Computed values

[r²SCAN] (311) LaAu3Si2 surface in C2/m: surface energy = 1.0 J/m²